DFT results

the gas-phase protolysis Sc(MeCp)3 + HCOOH → Sc(HCOO)(MeCp)2 + MeCpH, MeCpH: 1-methylcyclopentadiene | transition-state theory with Eckart tunneling on r2SCAN-D4//ωB97X-D3(BJ) (remark: the same calculation in ωB97M-V missed its lab check on rates; overstated, as the saddle lies below the reactants) | log10 k_HPL at 100 °C (k in cm³/molecule/s) -9.5 | log10 k_HPL at 200 °C (k in cm³/molecule/s) -9.4 | log10 k_HPL at 300 °C (k in cm³/molecule/s) -9.7 | log10 k_HPL at 400 °C (k in cm³/molecule/s) -10.2
the gas-phase abstraction Cu(P(CH3)3)Cp + O → Cu(P(CH2)(CH3)2)Cp + OH | transition-state theory with Eckart tunneling on PBE0-D3(BJ)//ωB97X-D3(BJ) (remark: not checked against measurements; in ωB97M-V at 300 °C it's limited by collisions, so only an upper bound; overstated, as the saddle lies below the reactants; the pair may be trapped as a complex) | log10 k_HPL at 100 °C (k in cm³/molecule/s) -9.2 | log10 k_HPL at 200 °C (k in cm³/molecule/s) -9.2 | log10 k_HPL at 300 °C (k in cm³/molecule/s) -9.1 | log10 k_HPL at 400 °C (k in cm³/molecule/s) -9.1